Computed values

Task: estimate the PBEsol result for cubic SnSiO4 in F-43m.
Answer: static dielectric constant 4.4